Computed values

VS2, sheet, on the lattice of TaS2 by SevenNet-0 (machine-learned potential) (remark: without LO-TO splitting) => top optical phonon 305 cm⁻¹
Cd5OTe4 (#119), -2.4% axial strain in the [001] direction by SevenNet-0+D3(BJ) (machine-learned potential) (remark: doubtful: it relaxed to a cell whose proportions differ from the given one's by over 8%) => volume 30.0 Å³ per atom
Pd2GaPb3 (#42) by GGA-PBEsol => density 11.76 g/cm³, mean distance to the nearest neighbour 2.835 Å, lattice constant a 5.727 Å, lattice constant b 9.282 Å, lattice constant c 9.607 Å, mean distance from the Ga site to its 15 nearest neighbours 3.310 Å
AgCuBi2O2S2 (#115) by MACE-MPA-0+D3(BJ) (machine-learned potential) => energy of formation -0.81 eV per atom